First-principles data

| Crystal | System | Theory | Remark | Unsigned change in vacuum-level step relative to the undoped film [eV] |
|---|---|---|---|---|
| free-standing (-111) slab of monoclinic (P21/c) ZrO2 with 6 cation layers | with 2 H2O taken up on each face, doped with 2 Gd for Zr and 1 O vacancy per 44 Å² cell, dopants in the middle layers | PBEsol on r2SCAN+rVV10 geometries | not checked against measurements; sensitive to the arrangement of H | 0.43 |